Crystal, Space group, System, Theory, Remark, Result
H-terminated GaN(0001) apart from the reaction site, -, "reaction NH2* + H* → NH* + H2(g) (elimination from an adsorbed fragment; the group's H leaves with the other site's H) at two neighbouring top atoms (Ga-NH2 and Ga-H), H on three top atoms in four, 1.05 nm² cell", transition-state theory on HSE06-D3(BJ)//r2SCAN+rVV10, not checked against measurements; the surface rearranged as it relaxed, log10 k (k in s⁻¹) at 700 °C 3.7; log10 k (k in s⁻¹) at 900 °C 5.4; log10 k (k in s⁻¹) at 1100 °C 6.6
"Si(100)(2×1)-H, one H atop each dimer atom", -, "etch step (*Ge)2(*SiH)SiH + F2(g) → (*Ge)2SiHF + *SiHF (F2 breaking the Si-Si dimer bond; Ge in place of two of the site's Si neighbours), 1.18 nm² cell", RPBE//r2SCAN+rVV10, not checked against measurements, "energy change from the separated reactants to the product -6.96 eV; lowest reaction energy found among the sites, separated reactants to product -7.00 eV"
F/a-Al₂O₃ at 7.2 F atoms nm⁻², -, "F atom (bonded to Xe) of intact adsorbed XeF2, coverage 0.90 per nm²", PBEsol ΔSCF on r2SCAN+rVV10 geometries, "its lab check passed, but had no case like this; one small patch, and a learned potential made the glass; the surface is metastable, as it has a lower form; at best metastable, as a reacted form is lower; less sure, as electrons probably drifted into a level that the hole pulls down", F 1s XPS peak position on a binding-energy scale zeroed at the adsorbate-free surface's vacuum level and calibrated with one measured line 691.98 eV
isolated neutral Sr–Lu atom pair, -, "lowest electronic state found, classical scattering by the repulsive part of the potential, by centre-of-mass energy", scalar-relativistic Hartree-Fock, not checked against measurements, transport cross section at 100 eV 5.30 Å²; transport cross section at 300 eV 3.26 Å²; transport cross section at 1000 eV 1.80 Å²; transport cross section at 3000 eV 1.00 Å²
bare NiAl(110) surface, -, "C atom (bonded to 2 H, O and C; one of 4 alike) of intact adsorbed Si(OEt)4, coverage 1.08 per nm²", RPBE ΔSCF on r2SCAN+rVV10 geometries, "its lab check passed, but had no case like this; partly dissociated, with a bond stretched by over 18%; the hole is probably overscreened in this small cell", "C 1s binding energy (referenced to the Fermi level, calibrated to one measured line) 286.75 eV"
β-Ga2O3, C2/m, "interstitial C, charge +4, atom: O with 1 C at 1.29 Å and 1 Ga at 2.14 Å, 1.3 Å from the defect", HSE06 ΔSCF on r2SCAN geometries, such values missed their lab check, O 1s core-level shift relative to the same site in the perfect crystal 4.30 eV; O 1s XPS chemical shift vs. the mean of all oxygen sites in the defect-free crystal 4.07 eV
"amorphous mixed oxide of indium, gallium and zinc in the atomic proportions 3:2:1", -, "O atom (bonded to 1 In, 1 Ga and 1 Zn; 2.73 Å from the defect) at an O vacancy holding two H (charge 0; as two H on metals; the missing O was bonded to 2 In and 1 Zn; nearest metals In at 2.0 Å, Zn at 2.3 Å, In at 2.4 Å, Ga at 2.8 Å and Ga at 3.4 Å)", DFT (r2SCAN), not checked against measurements; a learned potential made the glass; with the core hole its sign may differ, initial-state ΔBE(O 1s) vs. the O mean in the defect-free film -0.85 eV; initial-state O 1s core-level binding energy shift relative to the same atom in the defect-free structure 0.03 eV
aqueous-phase scission of the niobium–oxygen bond in NbO(OH)₂-ONbO(OH)₂ (a molecular model for Nb₂O₅) by HCl, -, "3 further explicit waters, etchant at 1 mol/L, its parts already together, a path on which the metal first binds the new group", ωB97M-V/C-PCM//B3LYP-D4, "this method missed its lab check; includes the metal's uptake of water; the metal may hold too few waters; forms with a further bridge, which can be much lower, were left out", "relative free energy of the product complex (PC) at 25 °C, with the sum of the isolated reactants set to zero -22.8 kJ mol⁻¹"
wurtzite AlN with Zn on 16.7% of the cation sites and Zr on 16.7% of the cation sites, -, "(0001) film at +3% biaxial strain, one quasi-random Al32Zn8Zr8N48 cell, single domain", DFT (r2SCAN), not checked against measurements, "piezoelectric tensor element e33 2.85 C m⁻²; piezoelectric tensor element e31 -0.42 C m⁻²; piezoelectric tensor element e15 -0.10 C m⁻²; effective thin-film piezoelectric coefficient e31,f -1.99 C m⁻²"
gaseous BrF3, -, name: bromine trifluoride, ωB97M-V without VV10//ωB97X-D3(BJ), not checked against measurements, mean static electronic polarizability volume α′ 4.71 Å³
Ge (Fd-3m) substitutionally doped with 1.4×10²¹ cm⁻³ Ga (3.12 at.%), -, "periodic array of neutral dopants, at the undoped r2SCAN lattice, no spin-orbit coupling, conduction band edge taken at L", HSE06 on r2SCAN geometries, not checked against measurements, EV − EF (undoped host with the same number of holes in jellium) 0.492 eV
adsorbed CHNC(CH₃)NC on Ni(111), -, -, rev-vdW-DF2, -, "shortest C-Ni distance (adsorbate C, surface Ni) 1.85 Å; shortest N-Ni distance (adsorbate N, surface Ni) 1.88 Å; max. C-N bond length (adsorbate) 1.36 Å; intra-adsorbate C–C bond length 1.49 Å"
"SiMe3(NHSiMe3) adsorbed on bare θ-TaN(0001), ending in Ta", -, "coverage 1.12 per nm², reacted: split into Si2C5H16N (on Ta), CH2 (on Ta) and H (on Ta), 1 Si-C and 1 C-H bonds opened", rev-vdW-DF2, "the same calculation in r2SCAN+rVV10 missed its lab check; the surface is metastable, as it has a lower form; other products may be lower", reactive adsorption energy E_ads vs. gas-phase adsorbate (more negative = stronger binding) -4.31 eV
zinc-blende SiGe, "F-43m, #216", "B_Si–Sb_Si center, an ordered alloy, in its lowest form at each charge", DFT (r2SCAN), not checked against measurements, "lowest principal elastic dipole moment at charge 0 (positive sign: defect expands the lattice) -2.5 eV; middle principal value of the elastic dipole tensor Pij at q = 0 (positive = expands the crystal) -2.4 eV; elastic dipole tensor, max. principal value (q = 0, > 0 for expansion) -1.7 eV"
ruthenium monosilicide, "Pm-3m, #221", S at a vacancy trap on the Si sublattice, PBEsol on rescaled r2SCAN geometries, "not checked against measurements; the small cell strains the interstitial, raising its energy", log10 of the vacancy-to-host-atom ratio at which half of the sulfur is trapped at 100 °C -66.5; log10 of the vacancy-to-host-atom ratio at which half of the sulfur is trapped at 400 °C -36.9; log10 of the vacancy-to-host-atom ratio at which half of the sulfur is trapped at 800 °C -23.1
"amorphous mixed oxide of indium, gallium and zinc in the atomic proportions 5:1:6", -, metal with a share of the trapped electrons at an O vacancy (charge 0), DFT (r2SCAN), such values missed their lab check; a learned potential made the glass; some sites may ionize in a larger cell; some sites include a lasting rearrangement of the glass, "mean absolute ⁷¹Ga NQCC (C_Q) across 6 sites where that atom is Ga 14.5 MHz; min abs(C_Q) of ⁷¹Ga for 6 sites with Ga as that atom 10.2 MHz; ⁷¹Ga QCC magnitude (C_Q), max. of 6 sites where the metal is Ga 21.9 MHz; 1σ spread in the absolute ⁷¹Ga quadrupole coupling constant C_Q across 6 sites where the atom is Ga 4.1 MHz"